[r²SCAN+rVV10] cubic ScPd3(110)/hexagonal K3Sb(10-10) (remark: this method failed a lab check: work of separation): work of separation W_sep = 1.34 J m-2
[r²SCAN+rVV10] fcc Ni(111)/tetragonal LaCuOSe(101) (remark: this method failed a lab check: work of separation): work of separation W_sep = 1.67 J m-2